Calculated properties

Calculations on Sr2NiIrO6 (space group I4/m, No. 87) with r2SCAN yield a volume per atom of 12.1 Å^3/atom.
With r2SCAN, we obtain for NaLaTcO4 (space group Aem2, No. 39) a formation energy from the elements of -2.47 eV per atom.